We ran r2SCAN+rVV10 on the reaction MoO2Br2 → MoO2Br* + Br* on bare cubic TaN(100), distorted (1.54 nm² periodic slab model) (remark: a structure isn't fully relaxed; other bonds change too; the ideal slab's distortion is peculiar to this cell) and found that its d_TS(Mo–Br) of the bond cleaved in the reaction is 3.50 Å, its lower bound on the saddle-point imaginary frequency is 38 cm⁻¹ and its zero-point vibrational energy (ZPVE) correction to the transition-state energy vs separated reactants is 0.03 eV.